Simulation summary

Q: What does HSE06 hybrid DFT give for substitutional In in diamond (C) (charge +1, spin 1, about C3v symmetry, nucleus: C with 3 C at 1.50 Å and 1 In at 1.88 Å, 3.14 Å from the atom with the most spin)?
A: The smallest-magnitude principal value of the ¹³C hyperfine tensor is -3.55 MHz, the intermediate-magnitude principal value of the ¹³C hyperfine tensor is -3.55 MHz, the largest-magnitude principal value of the ¹³C hyperfine tensor is -6.31 MHz and the part of the ¹³C hyperfine constant a<sub>iso</sub> due to core-electron spin polarization is 0.08 MHz.

Q: What does HSE06 hybrid DFT give for a Cl atom occupying a C lattice site next to a Ti atom occupying a Si lattice site in 4H-SiC in P6<sub>3</sub>mc (4H polytype, charge 0, spin 1/2, on the quasi-cubic site of C and the quasi-cubic site of Si, about Cs symmetry, nucleus: C with 4 Si at 1.87 to 1.89 Å, 4.05 Å from the atom with the most spin, mean of 2 alike) (remark: the ground state is unsure)?
A: The smallest-magnitude principal value of the ¹³C hyperfine tensor is 10.8 MHz, the intermediate-magnitude principal value of the ¹³C hyperfine tensor is 11.0 MHz, the largest-magnitude principal value of the ¹³C hyperfine tensor is 13.8 MHz and the part of the ¹³C hyperfine constant a<sub>iso</sub> due to core-electron spin polarization is -0.62 MHz.